Computed values

When tetragonal Ba₂SrTi₂O₇ (I4/mmm) is calculated with Meep, on r2SCAN with the gap of HSE06, the efficiency of one zone of a flat lens at a wavelength of 633 nm is 38.7 %.
We ran Meep, on r2SCAN with the gap of HSE06 on hexagonal Bi₂Ge₃O₉ (P6₃/m) and found that its efficiency of one zone of a flat lens at a wavelength of 633 nm is 20.5 %.
We ran Meep, on r2SCAN with the gap of HSE06 on SrCaSn (Pnma) and found that its efficiency of one zone of a flat lens at a wavelength of 633 nm is 11 %.
We ran Meep, on r2SCAN with the gap of HSE06 on ordered inverse spinel Zn₂TiO₄ and found that its efficiency of one zone of a flat lens at a wavelength of 633 nm is 34.5 %.